Calculated properties

[DFT-LDA] Y2Sc4InN7 (Cm, monoclinic), [100] axis strained uniaxially by -2.25%: longest distance from Sc to its first shell of neighbours = 2.310 Å, mean transverse strain = 0.576 %
[GGA-PBE] YSc6AlN8 (C2/m, monoclinic), [001] axis strained uniaxially by +0.8%: longest distance from Sc to its first shell of neighbours = 2.334 Å, mean transverse strain = -0.205 %